DFT results

formula & method & remark & result \\
\hline
TiN(001) on ZnGa2O4(001) (spinel type) & r2SCAN+rVV10 & this method failed its lab check & work of separation (WoS) 2.30 J/m^2; work of adhesion W_ad (at most 2γ_metal) 2.30 J/m^2; Young contact angle θ_Y 73 degrees \\
cubic YMg(110) grown on cubic Gd2O3(110) & r2SCAN+rVV10 & this method failed a lab check: work of separation & work of interfacial separation 1.89 J/m^2 \\